HSE06+D3(BJ) gives Sn₂TaS₆ (C2/m) a calculated band-gap energy of 0.00 eV.

HSE gives the (001) surface of Pt6NiZn2 (Fmmm) (11.7 Å film) a calculated band-gap energy of 0.00 eV.

HSE predicts that the (001) surface plane of In₄Ag (I4/m) (7.3 Å slab) has a calculated band-gap energy of 0.00 eV.

HSE gives the (001) surface plane of Ga₂Rh₄Mg₅ (P1̄) (14.9 Å slab) a calculated band-gap energy of 0.00 eV.